When the Zr₂TiIr₂In₃(010) surface in #38 (19.3 Å film) is calculated with r2SCAN, the work function is 3.9 eV.
We ran HSE06 on Ca₄Pd₂Au in #166 and found that its density of states within about 0.4 eV of the Fermi level is 0.401 states/eV per atom.
We ran r2SCAN on Y₂Ir₄CuP₃ in #115 and found that its density of states within about 0.4 eV of the Fermi level is 0.312 states/eV per atom.
We ran PBEsol on Rh3Ag4 in I4/mmm and found that its density of states within about 0.4 eV of the Fermi level is 0.932 states/eV per atom, its spin polarisation near the Fermi level is -6.42 % and its largest spin moment on one atom is 0.375 μB.